Simulation summary

Task: estimate the HSE06 (partly with r²SCAN force constants) + T-matrix result for Pt on Ga's site in wurtzite GaN (space group P63mc) (neutral, 3 unpaired electrons) (remark: not checked against measurements; leaves out scattering by the defect's spin or reorientation).
Answer: first (lowest) phonon-scattering resonance frequency, from phase shifts, whether sharp or broad 2.3 THz

Task: estimate the HSE06 (partly with r²SCAN force constants) + T-matrix result for the As$_\text{i}$ defect in diamond cubic elemental silicon (space group Fd$\bar{3}$m, No. 227) (charge +1) (remark: not checked against measurements; from a small supercell, whose images affect the defect strongly).
Answer: first (lowest) phonon-scattering resonance frequency, from phase shifts, whether sharp or broad 2.3 THz

Task: estimate the PBEsol (partly with r²SCAN force constants) + T-matrix result for the Na$_\text{Si}$ defect in 4H-carborundum (4H polytype, quasi-cubic (k) Si site, charge -3) (remark: not checked against measurements; the defect's scattering is probably a little low; a charged defect's resonance can depend on the cell's size; from a small supercell, whose images affect the defect strongly).
Answer: first (lowest) phonon-scattering resonance frequency, from phase shifts, whether sharp or broad 5.6 THz

Task: estimate the HSE06 (partly with r²SCAN force constants) + T-matrix result for the Cd$_\text{C}$ defect in diamond (carbon) (charge +1, 3 unpaired electrons) (remark: not checked against measurements; leaves out scattering by the defect's spin or reorientation; from a small supercell, whose images affect the defect strongly).
Answer: first (lowest) phonon-scattering resonance frequency, from phase shifts, whether sharp or broad 5.2 THz